Computed values

Y3MgNi2 (P4/mmm) | r2SCAN meta-GGA | ratio of absorption cross-section to particle volume for a small sphere suspended in water at wavelengths of 400 to 700 nm: 23 μm²/μm³ | ratio of absorption cross-section to particle volume for a small sphere suspended in water at wavelengths of 700 to 1350 nm: 8.7 μm²/μm³